First-principles data

Crystal & Space group & Case & measured & Functional & Remark & Ionization potential (IP) [eV] \\
\hline
Ga$_8$Se$_5$TeS$_2$ & - & two-dimensional structure & - & PBEsol+D3(BJ) & doubtful & 5.54 \\
Mg3F2Br4 & I4/mmm & (100) surface, 15.4 Å film & - & WC & - & 7.21 \\
2H-WTe$_2$ & - & two-dimensional structure, 2-layer stack & - & r²SCAN+rVV10 & - & 4.84 \\
CdCl2-type CoCl2 & R-3m & sheet, 2 layers & - & LDA+U & - & 7.01 \\
GaInSSe & P3m1 & two-dimensional structure, 4-layer stack & - & PBE+D3 & doubtful & 6.06 \\
(010)-oriented Ta$_2$O$_5$ surface & Cmmm & 6.5 Å thick layer & - & DFT-LDA & - & 5.92 \\
(11$\bar{2}$0)-oriented GaInSb$_2$ surface & P3m1 & 6.8 Å thick layer & - & HSE03 & - & 5.20 \\
(010)-oriented Au$_2$O$_3$ surface & Fdd2 & 12.8 Å thick layer & - & r2SCAN meta-GGA & - & 6.71 \\
SiP & - & two-dimensional structure & - & PBEsol+D3 & - & 5.67 \\
InGa2AsSb2 & P3m1 & (11-20) surface, 6.6 Å film & - & BLYP & - & 4.40 \\
hexagonal MoTe$_2$ & - & two-dimensional structure, 3-layer stack & MoTe2 (P63/mmc): ionisation energy 4.9 eV ((0001) face, photoemission) & DFT-LDA & - & 4.97 \\
GeC & - & neutral vacant carbon site (VC) in a sheet, 32 atoms/cell & - & DFT (PBE) & doubtful & 4.33 \\
(11$\bar{2}$0)-oriented Ga$_2$SbBi surface & R3m & 11.2 Å thick layer & - & PBE+D3 & - & 4.28 \\
AlN & - & (11$\bar{2}$0)-oriented film, t ≈ 11 Å, outermost Al atoms replaced with In & - & DFT (PBEsol) & - & 5.17 \\
(101)-oriented beta-HgCu$_2$I$_4$ surface & I$\bar{4}$2m & 16.7 Å thick layer & - & DFT (PBE) & - & 5.26 \\
CdGeBrCl$_5$ & - & two-dimensional structure & - & DFT (PBEsol) & doubtful & 7.39 \\
(101)-oriented Cu$_2$SrS$_2$ surface & I4/mmm & 10.7 Å thick layer & - & r²SCAN+D3(BJ)-ATM & - & 4.53 \\
(110)-oriented zincblende SiGe surface & - & slab thickness 9.8 Å, H-passivated & - & DFT (PBE) & - & 4.59 \\
(11$\bar{2}$0)-oriented AlBAs$_2$ surface & R3m & 9.2 Å thick layer & - & DFT (PBE) & - & 4.92 \\
(10$\bar{1}$1)-oriented Zn$_2$CaSb$_2$ surface & P$\bar{3}$m1 & 13.8 Å thick layer & - & optB86b-vdW & - & 4.11 \\
(11$\bar{2}$0)-oriented CdMgSSe surface & P3m1 & 6.2 Å thick layer & - & r2SCAN meta-GGA & - & 6.22 \\
(110)-oriented AlAs surface & - & 8.1 Å thick layer & AlAs (F-43m): ionisation energy 6 eV & PBE+D4 & - & 5.36 \\
GaAs & - & (10$\bar{1}$0)-oriented film, t ≈ 10 Å, outermost As atoms replaced with N & - & DFT (PBE) & - & 4.87 \\
α-quartz GeO2 & P3221 & (0001) surface, 5.8 Å film & - & DFT (PBEsol) & - & 8.17 \\